* polar orthorhombic (space group No. 29) Hf0.5Zr0.5O2 with La on 6.25% of cation sites, compensating V_O on 1.56% and uncompensated V_O on 1.56% of O sites, zero stress, one Hf15Zr15La2O62 special quasirandom structure (SQS): r²SCAN+rVV10 average polar anion displacement relative to the fluorite structure 0.277 Å
* Hf0.5Zr0.5O2:(La,F) in the polar Pca2₁ phase, 3.12% cation-site La and 1.56% anion-site F, zero stress, one Zr16Hf15LaO63F special quasirandom structure (SQS): r²SCAN+rVV10 average polar anion displacement relative to the fluorite structure 0.283 Å